Calculated properties

## polar o-phase (Pca21) Hf0.5Zr0.5O2 (110) film with 8 layers of metal ions and vacuum on both sides, polar axis: c, cation order: alternating Hf/Zr planes, biaxial strain: -1.5%, adsorbates: none
HSE06 on r2SCAN+rVV10 geometries results
remark: not checked against measurements; the k-mesh can miss a band edge
energy from the valence band maximum to the vacuum level (average of both surfaces): 6.35 eV
average electron affinity (EA) of the top and bottom surfaces: 1.36 eV
calculated band gap E_g (counting any surface states): 5.0 eV

## polar o-phase (Pca21) ZrO2 (111) film with 5 layers of metal ions and vacuum on both sides, polar c axis, coverage of 1 HF per 46 Å² on each face
one-shot HSE06 on r2SCAN+rVV10 orbitals and geometries results
remark: this method missed its lab check; it may have no barrier to the lower form; sensitive to the arrangement of H; only metastable; the k-mesh can miss a band edge
E_vac − E_VBM(bulk) at the positive polar surface: 7.82 eV
bulk-referenced ionization potential of the negatively polarized surface: 9.31 eV